Computed values

formula, space group, case, method, remark, result
MoPd, "R3̄m, No. 166", -, OFR2, -, heat of formation 0.10 eV atom⁻¹
Y3InN2, P63/mmc, at 16 GPa, PET-MAD-S 1.6 (machine-learned potential), -, volume per atom 16.7 A^3/atom
ScGe₂BiTe₅, "P3m1, No. 156", -, GW (G₀W₀@PBEsol), -, calculated band gap 0.90 eV
Y₃PbC, "Pm3̄m, No. 221", "biaxial ε∥ = +0.8%, (110) plane", PET-MAD-S 1.6 (machine-learned potential), -, strain energy per atom 1.628 meV/atom; average of the two in-plane principal stresses (tension taken as positive) 1.373 GPa
Co₂TaN₃, "C2/m, No. 12", -, DFT (r2SCAN), -, heat of formation -0.22 eV atom⁻¹
MgHfRh₄Zn₂, "I4mm, No. 107", -, DFT (PBEsol), -, heat of formation -0.66 eV atom⁻¹
Sr₂Ta₂O₇, "Cmc2₁, No. 36", "under biaxial strain of +3% in the (001) plane, other dimensions fixed", DFT (PBEsol), -, conduction-band effective mass 0.74 m0
Pd₃Cu₂, "R3̄m, No. 166", -, DFT (PBEsol), -, "c33 310.5 GPa; c44 55.83 GPa; Poisson's ratio (Voigt–Reuss–Hill average) 0.344; speed of sound (longitudinal, polycrystalline) 5.012 km s⁻¹; isotropic aggregate VS 2.442 km s⁻¹; elastic-constant Debye temperature TD 343.9 K"
Zr2I4BrCl, Pm, -, HSE12s, -, calculated smallest direct gap 1.067 eV
Cs2KSbF6, Fm-3m, -, hybrid DFT (HSE06), -, calculated smallest direct gap 5.476 eV; median photon energy hν for optical transitions 13.42 eV
ReB₃, "R3̄m, No. 166", "biaxial ε∥ = -3%, (0001) plane", DFT (PBEsol), -, "near-Fermi-level density of states (DOS, window half-width ≈ 0.2 eV) 0.271 states/eV per atom; strain energy per atom 28.72 meV/atom; average of the two in-plane principal stresses (tension taken as positive) -17.85 GPa"
W₂MnPtNi₂, "P4mm, No. 99", -, HLE17, not the ground state, magnetic moment per atom 0.67 μB per atom